Calculated properties

With HSE06 with spin-orbit coupling where it matters, at 300 K, we obtain for SiC (space group P-3m1, no. 164) a HSE06 density-of-states hole mass mdh of 1.64 mₑ.
With HSE06, we obtain for hexagonal In2ZnS4 (space group P-3m1, no. 164) a HSE06 density-of-states hole mass mdh of 6.91 mₑ, an electron density-of-states effective mass (HSE06) of 0.28 mₑ, a HSE06 hole complexity factor of 2.9, a hole mass mh along the lowest-mass direction with the HSE06 hybrid functional of 2.31 mₑ, a minimum same-k energy spacing between the topmost valence band and the next near the valence band maximum in HSE06 of 0.04 eV and an assured hole complexity factor calculated with the HSE06 hybrid functional of 0.8.
With HSE06 with spin-orbit coupling where it matters, at 300 K, we obtain for V2Hg3O6 (space group P-1, no. 2) (carriers: holes) a HSE06 density-of-states hole mass mdh of 3.06 mₑ.
Calculations on LiCa2SbO (space group P4/mmm) with HSE06 with spin-orbit coupling where it matters, at 300 K yield a HSE06 density-of-states hole mass mdh of 0.27 mₑ and an electron density-of-states effective mass (HSE06) of 0.23 mₑ.
With HSE06 with spin-orbit coupling where it matters, at 300 K, we obtain for VSbO4 (space group I41/a) a HSE06 density-of-states hole mass mdh of 2.74 mₑ.
With HSE06 with spin-orbit coupling where it matters, at 300 K, we obtain for Fe4PbSr6O10Br4Cl2 (space group P-4m2, no. 115) (carriers: holes) (remark: without spin-orbit coupling) a HSE06 density-of-states hole mass mdh of 0.77 mₑ.
With HSE06 with spin-orbit coupling where it matters, at 300 K, we obtain for Cd2Sn2Sb3As (space group C2) a HSE06 density-of-states hole mass mdh of 0.24 mₑ and an electron density-of-states effective mass (HSE06) of 0.02 mₑ.
With HSE06 with spin-orbit coupling where it matters, at 300 K, we obtain for ZrNH (space group P2_1/m, no. 11) a HSE06 density-of-states hole mass mdh of 0.59 mₑ.
With HSE06 with spin-orbit coupling where it matters, at 300 K, we obtain for ZrNb2WO20As4 (space group I4, no. 79) a HSE06 density-of-states hole mass mdh of 10.03 mₑ.
With HSE06 with spin-orbit coupling where it matters, at 300 K, we obtain for t-ZrO2 (carriers: holes) a HSE06 density-of-states hole mass mdh of 8.42 mₑ.
Calculations on K2CsP (space group P-3m1, no. 164) with HSE06 with spin-orbit coupling where it matters, at 300 K yield a HSE06 density-of-states hole mass mdh of 9.20 mₑ.
Calculations on InZnLiAsP (space group Pmm2, no. 25) with HSE06 yield a HSE06 density-of-states hole mass mdh of 0.40 mₑ, an electron density-of-states effective mass (HSE06) of 0.10 mₑ, a HSE06 hole complexity factor of 2.1, a hole mass mh along the lowest-mass direction with the HSE06 hybrid functional of 0.11 mₑ, a largest principal hole effective mass (HSE06) of 2.63 mₑ and a minimum same-k energy spacing between the topmost valence band and the next near the valence band maximum in HSE06 of 0.17 eV.
Calculations on ZrNbVWO10 (space group P2) (carriers: holes) with HSE06 with spin-orbit coupling where it matters, at 300 K yield a HSE06 density-of-states hole mass mdh of 3.92 mₑ.
With HSE06 with spin-orbit coupling where it matters, at 300 K, we obtain for SnSr3O4 (space group I-43m, no. 217) (carriers: holes) a HSE06 density-of-states hole mass mdh of 0.73 mₑ.
With HSE06, we obtain for In2Zn4As3I5 (space group Cmm2, no. 35) a HSE06 density-of-states hole mass mdh of 1.04 mₑ, an electron density-of-states effective mass (HSE06) of 0.19 mₑ, a HSE06 hole complexity factor of 1.8, a hole mass mh along the lowest-mass direction with the HSE06 hybrid functional of 0.27 mₑ, a largest principal hole effective mass (HSE06) of 4.98 mₑ and a minimum same-k energy spacing between the topmost valence band and the next near the valence band maximum in HSE06 of 0.27 eV.
Calculations on orthorhombic TlF (space group Pbcm, no. 57) with HSE06 with spin-orbit coupling where it matters, at 300 K yield a HSE06 density-of-states hole mass mdh of 11.77 mₑ.
With HSE06 with spin-orbit coupling where it matters, at 300 K, we obtain for SnAl2ZnN4 (space group I-42m, no. 121) a HSE06 density-of-states hole mass mdh of 2.20 mₑ.
Calculations on Cs2KSb (space group F-43m) with HSE06 with spin-orbit coupling where it matters, at 300 K yield a HSE06 density-of-states hole mass mdh of 2.69 mₑ.
Calculations on InBO2 (space group R3c, no. 161) (carriers: holes) with HSE06 with spin-orbit coupling where it matters, at 300 K yield a HSE06 density-of-states hole mass mdh of 0.70 mₑ.
Calculations on alpha-GeTe with HSE06 with spin-orbit coupling where it matters, at 300 K yield a HSE06 density-of-states hole mass mdh of 0.83 mₑ.
Calculations on WMoS8 (space group P1) (carriers: holes) with HSE06 with spin-orbit coupling where it matters, at 300 K yield a HSE06 density-of-states hole mass mdh of 0.68 mₑ.
Calculations on TlDySe2 (space group R-3m) with HSE06 (remark: without spin-orbit coupling) yield a HSE06 density-of-states hole mass mdh of 0.28 mₑ, an electron density-of-states effective mass (HSE06) of 2.38 mₑ, a HSE06 hole complexity factor of 1.1, a hole mass mh along the lowest-mass direction with the HSE06 hybrid functional of 0.15 mₑ, a largest principal hole effective mass (HSE06) of 0.41 mₑ and a minimum same-k energy spacing between the topmost valence band and the next near the valence band maximum in HSE06 of 1.15 eV.
With HSE06 with spin-orbit coupling where it matters, at 300 K, we obtain for ordered ZrSe1.5S1.5 (space group Pm, no. 6) a HSE06 density-of-states hole mass mdh of 0.91 mₑ.
Calculations on Mg7NaK6H8F13 (space group Pmm2, no. 25) (carriers: holes) with HSE06 with spin-orbit coupling where it matters, at 300 K yield a HSE06 density-of-states hole mass mdh of 1.13 mₑ.